Computed values

HSE06 with spin–orbit coupling predicts that monoclinic PdSnSe4 (#12) has an undoped σ/τ along the least conducting axis at 300 K of 0.0022 ×10¹⁸ per Ω m s, an undoped σ/τ along the least conducting axis at 600 K of 0.15 ×10¹⁸ per Ω m s and an undoped σ/τ along the least conducting axis at 900 K of 0.82 ×10¹⁸ per Ω m s.